crystal & case & theory & min. Hf-O bond distance [Å] & largest bond length d(Hf–O) [Å] & Hf(surface)-O(adsorbate) bond distance [Å] \\
\hline
hydroxylated monoclinic HfO2 (-111) facet with 2.3 terminal OH and 2.3 μ-OH groups per nm² & surface Hf atom (bonded to 6 O, and to O of the adsorbate; 1.8 Å below the adsorbate-free surface's top heavy atom) beside intact adsorbed BuOH, coverage 0.76 per nm² & r²SCAN+rVV10 & 2.06 & 2.26 & 2.26 \\